Computed values

1. orthorhombic Al2Pd5U [Fmmm], neutral N_i, 32-atom simulation cell, with respect to the elemental phases: SevenNet-0 (machine-learned potential) formation energy -0.32 eV